{"compound": "diffusion of W within the plane of the Σ3 (112)/[1-10] symmetric tilt GB of FCC Ir", "method": "RPBE", "remark": "the same calculation in r2SCAN missed its lab check", "energy of substitutional W above the most favourable W configuration there [eV]": 0.00, "ΔE(W_Ir–V_Ir) vs. the lowest-energy W configuration there [eV]": 1.38}